DFT results

B1 Ir4 Yb1 (P6/mmm) by DFT-r2SCAN => average volume per atom 15.3 Å³ per atom
Cs2 F6 V1 (I4/mmm) by DFT-r2SCAN => ΔH_f -3.25 eV/atom
GeSiH6Br2 (Pc) by r2SCAN+D4 => D_calc 2.54 g cm⁻³
Mn4 O1 Se3 (P-4m2) by r2SCAN+rVV10 => average volume per atom 20.4 Å³ per atom
F5 H1 K2 Mn2 (P4/mmm) by r2SCAN+U => largest local moment 3.94 μB, net magnetization 0.00 T, energy of the lowest non-ferromagnetic order relative to the ferromagnetic state -32.9 meV per magnetic atom
Cl2 Hg3 Te2 (I2_13) by r2SCAN+D4 => ΔH_f -0.55 eV/atom
HfRh3B (Pm-3m) by DFT-r2SCAN => average volume per atom 13.8 Å³ per atom
Ga3 Sb1 Te3 (Cm) by r2SCAN+rVV10 => net magnetic moment μ 0.00 μB/atom
Ir2 Mn1 Ti1 (Fm-3m) by DFT-r2SCAN => D_calc 13.97 g cm⁻³, E_compound − E_competing phases -55 meV atom⁻¹, E_coh 6.32 eV/atom, total density of states (TDOS) at E_F 0.12 per eV per atom
Li2 Pb1 Zn1 (F-43m) by DFT-r2SCAN => D_calc 6.58 g cm⁻³, E_compound − E_competing phases 23 meV atom⁻¹, E_coh 2.13 eV/atom, total density of states (TDOS) at E_F 0.08 per eV per atom
I4 Na4 S1 Sr1 (Pmmn) by diffusion Monte Carlo on cohesion (with LDA's fixed nodes) => E_coh (DMC) 3.12 eV/atom
Al1 Mo2 O6 V1 (R32), element: Mo by PBEsol+U+V => average linear-response Hubbard U 4.50 eV, d-projected weight at the valence-band maximum (VBM) within PBEsol+U+V 63 %
C2 K2 Pd1 (P-3m1) by r2SCAN+rVV10 => D_calc 2.97 g cm⁻³, E_compound − E_competing phases -6 meV atom⁻¹, E_coh 4.38 eV/atom
Ag1 Ga2 Na1 Te4 (I-4m2) by HSEsol => theoretical bandgap 0.78 eV
Co1 P2 W1 (P6_3/mmc) by DFT-PBE => average volume per atom 13.3 Å³ per atom
Ge1 O4 V1 (Pmmm) by r2SCAN+U => theoretical minimum vertical gap between the valence and conduction bands 0.56 eV
S1 Sb2 Se2 (P2_1/m) by r2SCAN+rVV10 => ΔH_f -0.29 eV/atom
As2 Pb1 S4 (P1) by DFT-PBE => ΔH_f -0.22 eV/atom
β-SnSe (Cmcm) by r2SCAN+rVV10 => net magnetic moment μ 0.00 μB/atom
Mn1 Si1 Y1 (P4/nmm) by PBEsol+DMFT at 600 K with a fixed double counting => magnetic-ion contribution to the states at the poorer edge of the DMFT gap (0 if there is no gap or a wide band sets it) 0.0 %, DMFT lasting moment m averaged over the Mn sites 3.1 μB
Ac1 La1 O8 Ta2 (I-4) by DFT-r2SCAN => net magnetic moment μ 0.00 μB/atom
NaMnTe2 (I212121) by DFT-r2SCAN => D_calc 4.35 g cm⁻³, E_compound − E_competing phases 134 meV atom⁻¹, E_coh 2.83 eV/atom [experiment: NaMnTe2 (P3m1): density = 4.068 g/cm³ (single crystal, X-ray density, single-crystal X-ray diffraction)]
PbMg2F6 (P4/mmm) by DFT-HSE06 => net magnetic moment μ 0.00 μB/atom
Cu1 Ge3 Li2 Y3 (P-6m2) by DFT-r2SCAN => net magnetic moment μ 0.00 μB/atom